Crystal & Space group & Case & Method & Remark & Workfunction [eV] \\
\hline
MoNb5Ti2 (100) & #139 & 9.1 Å slab & HSE06 & - & 4.68 \\
AgZr4 (001) & #139 & 10.6 Å slab & r²SCAN & - & 3.99 \\
half-Heusler BiNiSc (110) & - & 10.9 Å slab & r2SCAN+SOC & - & 3.76 \\
Pd2Au4In3 & - & (001) film, about 8 Å thick (on the ordered crystal's own axes), with Sn for the outermost In & PBEsol & - & 4.67 \\
LaO2 (010) & #2 & 12.7 Å slab & r²SCAN & - & 3.76 \\
MoVS4 & - & I substituting for S (next to 2 Mo and 1 V) in a sheet, 1 in 24 & PBEsol & doubtful & 5.60 \\
In2Rh (311) & #225 & 11.4 Å slab & LDA & - & 4.41 \\
Ga2Mg6Mn (10-10) & #189 & 6.9 Å slab & r²SCAN & not the ground state & 3.90 \\
Al2C2MoNb3 (11-20) & #156 & 7.7 Å slab & PBEsol & - & 3.73 \\
SnZr2 & - & (100) slab, about 8 Å thick, with aluminum in place of the outermost tin & HSE06 & - & 3.53 \\
Al3RhSc3Si2 (10-10) & #189 & 22.8 Å slab & vdW-DF3-opt2 & - & 3.68 \\
OSc2Zr (11-20) & #194 & 4.7 Å slab & PBEsol & - & 3.15 \\